Simulation summary

Compound, Method, Remark, Spacing to the next energy level [meV]
P-doped SiC (1×10¹⁶ cm⁻³) under +0.6% strain, effective-mass theory with HSE06 parameters and dopant level, the next with an even envelope, 31.8
GaP with 1×10¹⁵ cm⁻³ Mg at +0.5% strain, VASP (r2SCAN), the next with an even envelope, 28.9
Si with 1×10¹⁵ cm⁻³ B, VASP (PBEsol), the next with an even envelope, 0
GaAs with 1×10¹³ cm⁻³ Si, VASP (r2SCAN), the next with an even envelope, 0
GaP doped with beryllium to a concentration of 6×10¹⁵ cm⁻³ at a strain of +0.6%, VASP (PBEsol), the next with an even envelope, 31.3
GaAs with 1×10¹³ cm⁻³ Ge at +0.3% strain, VASP (r2SCAN), the next with an even envelope, 12.3
GaP with 8×10¹⁶ cm⁻³ Cd at +0.5% strain, VASP (r2SCAN), the next with an even envelope, 29.0
−0.4%-strained Si with [As] = 3 × 10¹⁴ cm⁻³, effective-mass theory with HSE06 parameters and dopant level, the next with an even envelope, 8.01
"Si:Ga ([Ga] = 3×10¹³ cm⁻³, strain ε = +0.1%)", VASP (r2SCAN), the next with an even envelope, 6.77
GaAs with Zn impurities at a concentration of 1 × 10¹⁵ cm⁻³, VASP (PBEsol), the next with an even envelope, 0
InP with 1.2×10¹⁵ cm⁻³ Zn at +0.56% strain, VASP (r2SCAN), the next with an even envelope, 26.0
+0.6%-strained GaAs with cadmium doping of 1×10¹³ cm⁻³, VASP (r2SCAN), the next with an even envelope, 18.2